DFT results

| Formula | Space group | System | Functional | Remark | Result |
|---|---|---|---|---|---|
| tetragonal Ag₃GeS₄ | I4̄2m, #121 | selenium at the sulfur position, 1/16 substitution | r²SCAN+D3(BJ)+SOC | - | density of electronic states g(E) within roughly 0.4 eV on either side of the Fermi level 0.528 states/eV per atom |
| Hf3Co2Cu | P4/mmm | Cd substituting for Cu, 1 in 4 | PBEsol | - | density of electronic states g(E) within roughly 0.4 eV on either side of the Fermi level 0.912 states/eV per atom; spin polarization near E_F -2.26 %; net spin magnetic moment per cell 1.952 Bohr magnetons; largest atomic spin magnetic moment 0.471 Bohr magnetons |
| tetragonal HfZr₁₂Zn₃ | P4/mmm, #123 | neutral zirconium-on-zinc antisite (site 1 of 2), simulation box of 32 atoms | HSE06 | - | density of electronic states g(E) within roughly 0.4 eV on either side of the Fermi level 0.863 states/eV per atom |
| cubic YbPd₂ | Fd3̄m, #227 | - | optB88-vdW | - | density of electronic states g(E) within roughly 0.4 eV on either side of the Fermi level 0.516 states/eV per atom |
| V5Cr | Cmmm | neutral V vacancy (site 1 of 3), 24-atom cell | PBEsol | - | density of electronic states g(E) within roughly 0.4 eV on either side of the Fermi level 1.409 states/eV per atom |
| hexagonal CaPd₂Sn | P6₃/mmc, #194 | neutral calcium monovacancy, simulation box of 32 atoms | rev-vdW-DF2 | - | density of electronic states g(E) within roughly 0.4 eV on either side of the Fermi level 0.501 states/eV per atom |
| anti-rutile dititanium nitride | - | - | HSE06 | - | density of electronic states g(E) within roughly 0.4 eV on either side of the Fermi level 0.338 states/eV per atom |
| tetragonal ThRh₂B₂C | I4/mmm, #139 | sulfur at the boron position, 1/10 substitution | PBEsol | - | density of electronic states g(E) within roughly 0.4 eV on either side of the Fermi level 0.303 states/eV per atom |
| Sc3Zr5N8 | R-3m | - | r²SCAN+SOC | - | density of electronic states g(E) within roughly 0.4 eV on either side of the Fermi level 0.266 states/eV per atom |
| CsCl-type CoSi | Pm-3m | Cd substituting for Co, 1 in 16 | r2SCAN | - | density of electronic states g(E) within roughly 0.4 eV on either side of the Fermi level 0.510 states/eV per atom; spin polarization near E_F -55.26 %; net spin magnetic moment per cell 12.09 Bohr magnetons; largest atomic spin magnetic moment 0.949 Bohr magnetons |
| ZrWCoSi2 | I-4m2 | Nb substituting for W, 1 in 5 | r2SCAN | - | density of electronic states g(E) within roughly 0.4 eV on either side of the Fermi level 0.601 states/eV per atom; spin polarization near E_F -11.67 %; net spin magnetic moment per cell 10.99 Bohr magnetons; largest atomic spin magnetic moment 1.604 Bohr magnetons |
| tetragonal PtAu₂Cu₄ | I4/mmm, #139 | - | r²SCAN+SOC | - | density of electronic states g(E) within roughly 0.4 eV on either side of the Fermi level 0.323 states/eV per atom |
| La2CoAl8 | P4/mmm | - | SOGGA11 | - | density of electronic states g(E) within roughly 0.4 eV on either side of the Fermi level 0.362 states/eV per atom |
| tetragonal Sc₅RuNi₂ | I4/mcm, #140 | neutral nitrogen interstitial defect, simulation box of 32 atoms | HSE06 | - | density of electronic states g(E) within roughly 0.4 eV on either side of the Fermi level 0.592 states/eV per atom |
| Sr2Zn3Ga4Si | P-4m2 | neutral Ga vacancy (site 1 of 3), 30-atom cell | r²SCAN+rVV10 | - | density of electronic states g(E) within roughly 0.4 eV on either side of the Fermi level 0.305 states/eV per atom |
| Hf4TaSe5Te5 | P3m1 | - | rVV10 | doubtful: the cell's symmetry or starting geometry may have kept it from a lower structure | density of electronic states g(E) within roughly 0.4 eV on either side of the Fermi level 0.339 states/eV per atom |
| Zr4IrPt | P4/mcc | neutral Ir vacancy, 24-atom cell | PBEsol | doubtful: the average over energy may be far from the value at the Fermi level itself, and can even change the other way | density of electronic states g(E) within roughly 0.4 eV on either side of the Fermi level 1.226 states/eV per atom |
| InGaAsSb | P4mm | Ge substituting for As, 1 in 8 | HSE06 | - | density of electronic states g(E) within roughly 0.4 eV on either side of the Fermi level 0.313 states/eV per atom |
| tetragonal TiPd₂ | I4/mmm, #139 | nickel at the palladium position, 1/18 substitution | PBEsol | - | density of electronic states g(E) within roughly 0.4 eV on either side of the Fermi level 0.666 states/eV per atom |
| orthorhombic Ca₅Sn₃H | Fmmm, #69 | cadmium at the calcium position (4-fold site), 1/20 substitution | PBEsol | - | density of electronic states g(E) within roughly 0.4 eV on either side of the Fermi level 0.401 states/eV per atom |
| tetragonal Au₂AgZn | P4/mmm, #123 | neutral silver-on-gold antisite, simulation box of 32 atoms | r2SCAN | - | density of electronic states g(E) within roughly 0.4 eV on either side of the Fermi level 0.250 states/eV per atom |
| orthorhombic Sr₂HfPt₄Ge₃ | C222, #21 | - | LDA | - | density of electronic states g(E) within roughly 0.4 eV on either side of the Fermi level 0.583 states/eV per atom |
| gamma-titanium aluminide | P4/mmm, #123 | nickel at the aluminum position, 1/16 substitution | LDA | - | density of electronic states g(E) within roughly 0.4 eV on either side of the Fermi level 0.945 states/eV per atom |
| orthorhombic YTa₂N₄ | Cmcm, #63 | arsenic at the nitrogen position (next to 3 Ta and 2 Y), 1/24 substitution | LDA | - | density of electronic states g(E) within roughly 0.4 eV on either side of the Fermi level 0.186 states/eV per atom |
| orthorhombic TiW | Pmmn, #59 | neutral tungsten monovacancy (next to 4 Ti and 4 W), simulation box of 32 atoms | PBEsol | - | density of electronic states g(E) within roughly 0.4 eV on either side of the Fermi level 1.186 states/eV per atom |
| BaZn2Sb2 | I4/mmm | - | r²SCAN+SOC | - | density of electronic states g(E) within roughly 0.4 eV on either side of the Fermi level 0.122 states/eV per atom |
| Pt3Ni7 | Pmm2 | - | PBEsol | - | density of electronic states g(E) within roughly 0.4 eV on either side of the Fermi level 1.503 states/eV per atom; spin polarization near E_F -48.05 %; largest atomic spin magnetic moment 0.704 Bohr magnetons |
| orthorhombic SrCuO₂ | - | bromine at the oxygen position (3-fold site), 1/16 substitution | r2SCAN | - | density of electronic states g(E) within roughly 0.4 eV on either side of the Fermi level 0.196 states/eV per atom |
| monoclinic MoWNi₄Si₆ | Pm, #6 | - | HSE12s | - | density of electronic states g(E) within roughly 0.4 eV on either side of the Fermi level 0.169 states/eV per atom |
| fluorite-type purple plague | - | gallium at the gold position, 12.5% Ga doping | r2SCAN | - | density of electronic states g(E) within roughly 0.4 eV on either side of the Fermi level 0.247 states/eV per atom |
| cubic CoNiZnGe | F4̄3m, #216 | neutral zinc monovacancy, simulation box of 32 atoms | BEEF-vdW | - | density of electronic states g(E) within roughly 0.4 eV on either side of the Fermi level 0.593 states/eV per atom; spin polarization near E_F -14.36 %; largest atomic spin magnetic moment 0.760 Bohr magnetons |
| YZr4N4 | I4/m | - | r2SCAN | - | density of electronic states g(E) within roughly 0.4 eV on either side of the Fermi level 0.332 states/eV per atom |